| Formula | Case | Theory | Remark | Result |
|---|---|---|---|---|
| HfRh3/AlN(0001) Schottky contact | - | r2SCAN | - | areal energy density of the interface 2.05 J/m² |
| In(101) on TiO2(001) (anatase structure) | - | r²SCAN+rVV10 | - | interface distance d_int 1.63 angstrom |
| Pm-3m PrHg(100) on I-4 ZnIn2Se4(100) | - | r²SCAN+rVV10 | - | shortest nearest-neighbor distance across the interface 2.85 angstrom; interface dipole (ID) -1.91 eV |
| CdS0.4375Se0.3125Te0.25–GaSb heterointerface grown on GaSb(110) | - | HSE06 with spin–orbit coupling | - | hole barrier from CdS0.4375Se0.3125Te0.25 into GaSb -1.326 eV; calculated bandgap of CdS0.4375Se0.3125Te0.25 1.352 eV; calculated bandgap of GaSb 0.593 eV |
| Sc3In on AlP(001) | - | r²SCAN with HSE06 band edges | this method failed its lab check | electron Schottky barrier 0.31 eV; hole Schottky barrier 1.95 eV |
| chlorine interstitial at the NiGe(212)/Ge(001) interface | impurity sheet density 0.78×10¹⁴ cm⁻² | r2SCAN | another sort of site lies lower; the contact is strongly strained; an idealized interface; this method failed its lab check | interface segregation energy E_seg with respect to bulk Ge -1.98 eV; dopant energy at the interface relative to that in bulk NiGe -3.08 eV |
| YVO4(100) [I4_1/amd] with a Tm2O2S(0001) [P-3m1] overlayer | - | r²SCAN+rVV10 with HSE06 band edges | 4f levels left out | hole barrier from Tm2O2S into YVO4 2.31 eV; electron barrier from YVO4 into Tm2O2S 1.99 eV |
| GdSi2 on ZnO(000-1) | - | r²SCAN with HSE06 band edges | this method failed its lab check; 4f levels left out | electron Schottky barrier -0.75 eV; hole Schottky barrier 3.25 eV |
| TiW(111) [Fd-3m] [bcc (111)] on a Na2Te(111) [Fm-3m] substrate | - | r²SCAN+rVV10 | - | shortest nearest-neighbor distance across the interface 2.97 angstrom; interface dipole (ID) 1.46 eV |
| Si3Ge(112) [P-4m2] [diamond structure (110)] with a K2Te(110) [Fm-3m] overlayer | - | r²SCAN+rVV10 with HSE06 band edges | - | hole barrier from K2Te into Si3Ge -1.58 eV; electron barrier from Si3Ge into K2Te 0.37 eV |
| PtTe(0001) [R-3m] on an AlInAs2(112) [P-4m2] [zincblende (110)] substrate | - | r²SCAN+rVV10 | this method failed a lab check: work of separation | work of separation 0.39 J/m² |
| Zn substituting for Ge or Si at the interface of Ge grown on Si0.25Ge0.75(001) | impurity sheet density 1.59×10¹⁴ cm⁻² | r2SCAN | the alloy is an ordered stand-in | dopant energy at the interface relative to that in bulk Si0.25Ge0.75 -0.16 eV; interface segregation energy E_seg with respect to bulk Ge 0.04 eV; energy of transfer from bulk Si0.25Ge0.75 to bulk germanium -0.20 eV |
| LiPd(0001) [P-6m2] on a Mg3P2O8(011) [P2_1/c] substrate | - | r²SCAN+rVV10 | this method failed a lab check: work of separation | work of separation 0.69 J/m² |
| YRh5 on GaSb(001) | - | r²SCAN with HSE06 band edges | this method failed its lab check | electron Schottky barrier 0.20 eV; hole Schottky barrier 0.34 eV |
| LaIn0.25Al0.75O3–CaSn0.75Zr0.25O3 heterointerface grown on YGa0.5Lu0.5O3(001) | - | a dielectric-dependent hybrid with spin–orbit coupling | this method failed a lab check: barrier for electrons | electron barrier from LaIn0.25Al0.75O3 into CaSn0.75Zr0.25O3 -1.220 eV |
| TiRe(100) [Pm-3m] on an Y6WO12(01-12) [R-3] substrate | - | r²SCAN+rVV10 | - | shortest nearest-neighbor distance across the interface 1.99 angstrom; interface dipole (ID) 1.10 eV |
| V3Si(100) [Pm-3n] on a RuTe2(100) [Pa-3] substrate | - | r²SCAN+rVV10 | - | shortest nearest-neighbor distance across the interface 2.59 angstrom; interface dipole (ID) -0.75 eV |
| CuZn(110) on N-ended TaN(0001) (tungsten carbide structure) | - | r²SCAN+rVV10 | - | work of separation 2.94 J/m²; effective work of adhesion min(W_sep, 2γ_metal) 2.94 J/m²; Young contact angle θ_Y 35 °; interface distance d_int 1.60 angstrom |
| BAs(110) [F-43m] on a PtP2(110) [Pa-3] substrate | - | r²SCAN+rVV10 | - | work of separation 2.17 J/m²; shortest nearest-neighbor distance across the interface 1.96 angstrom; interface dipole (ID) 0.06 eV |
| ErAs/InGaP2(110) Schottky contact | - | r²SCAN with HSE06 band edges | this method failed a lab check: a barrier's change between two contacts on one III–V crystal; this method failed a lab check: a barrier's change between two nitrides or other such compounds on Si or Ge; 4f levels left out | electron Schottky barrier 0.84 eV; hole Schottky barrier 0.89 eV |
| corundum-type In2O3(11−20) covered by In(101) | - | r²SCAN+rVV10 | this method failed a lab check: a work of adhesion's change between two substrates | work of separation 1.14 J/m²; effective work of adhesion min(W_sep, 2γ_metal) 1.03 J/m²; Young contact angle θ_Y 0 ° |
| crystalline Nb3ZrC4/HfSiO4 interface, interfacial oxygen 7 nm⁻² | - | r2SCAN | a learned potential made the glass | work function of the separated electrode 5.017 eV |
| 1L-PtTeSe/1L-Cu2WS4 | - | r²SCAN+rVV10 with HSE06 band edges | - | electron barrier from Cu2WS4 into PtTeSe -0.659 eV |
| I4/mmm NbPd3(101) on R-3c GaF3(01-12) | - | r²SCAN+rVV10 | this method failed a lab check: work of separation | work of separation 2.02 J/m² |